With RPBE, we obtain for S solutes at the symmetric Σ11 (113)[1-10] tilt boundary in fcc Cu (solute coverage of 1.18 nm⁻²) (remark: the same calculation in r2SCAN missed its lab check) a strongest-binding-site segregation energy, relative to the most stable site in bulk Cu (negative if bound) of -0.30 eV.